Simulation summary

Within r²SCAN, N on O's site next to a vacancy of O in Si2N2O in Cmc21 (charge +1, Cs symmetry, atom: the defect's N, with 2 Si as neighbours) (remark: the structure may be metastable in r2SCAN) is found to have a ∠(Si–N–Si) of 144 deg.